Ga2AlPSb2 (Imm2), on the lattice of Ga2AlPAs2
functional: r2SCAN
average nearest-neighbor distance: 2.393 Å
average Sb-site bond length (4 nearest neighbors): 2.489 Å

ZrNbSi (Ima2), lattice parameters set to ZrWSi values
functional: r2SCAN
bulk resistivity at room temperature: 24.7 μΩ·cm

Ga4NAs2P (P3m1)
functional: PBEsol
calculated E_gap: 0.00 eV

Y3GaN (Pm-3m)
functional: HSE06
electronic DOS in a window of about ±0.4 eV centered on the Fermi energy: 0.336 states/eV per atom

Mg3Cu2In (P4/mmm)
functional: PBEsol
lowest zone-centre optic mode frequency (negative when imaginary): 58.40 cm-1

Ti4GaC2P (P-6m2)
functional: PBEsol
lowest zone-centre optic mode frequency (negative when imaginary): 107.8 cm-1
phonon-induced electrical resistivity parallel to the basal plane at room temperature: 19.93 μΩ·cm
ρ_c (phonon-limited, 300 K): 42.14 μΩ·cm
electron-phonon mass enhancement parameter λ: 0.377
average distance an electron travels between collisions at room temperature: 5.663 nm

GaBAsSb (I2_12_12_1)
functional: r2SCAN
mean atomic volume: 20.3 Å^3/atom

HfTiAg4Al2 (P-6m2)
functional: PET-OMat-S (machine-learned potential)
bulk modulus K: 109 GPa

YScPdZn (Amm2)
functional: r2SCAN
enthalpy of formation: -0.61 eV/atom

Bi3InS6 (R3m), biaxially strained by +4.5% in the (0001) plane
functional: LDA
mean atomic volume: 24.3 Å^3/atom

MgInGaHfO6 (R3)
functional: r2SCAN+D3(BJ)
static dielectric constant κ: 14.0

CuSn2 (Fm-3m)
functional: r2SCAN
bulk resistivity at room temperature: 7.6 μΩ·cm